Calculated properties

DFT-HSE06 gives a carbon dopant on a silicon site (C_Si) in hafnon (hafnium orthosilicate) (1 out of 6) a lattice parameter a of 6.541 Å, a lattice parameter c of 5.851 Å, an avg. dopant–NN distance (4 neighbors) of 1.415 Å and a volume change per atom of -2.171 %.
DFT-HSE06 gives the (001) surface of LuBiO4 in P2/c (8.1 Å film) a calculated band gap Eg of 2.5 eV.